Simulation summary

monoclinic HfO2 (space group P21/c), Zr on Hf's site next to interstitial H, charge 0, spin 1/2, about C1 symmetry, nucleus: H with 1 O at 0.98 Å and 1 Zr at 2.34 Å, part of the defect, 2.34 Å from the atom with the most spin; HSE06 hybrid DFT (remark: this charge is never the stable one); smallest-magnitude principal value of the ¹H hyperfine tensor 4.15 MHz; median-magnitude eigenvalue of A(¹H) 5.26 MHz; strongest principal component of the ¹H hyperfine interaction 14.9 MHz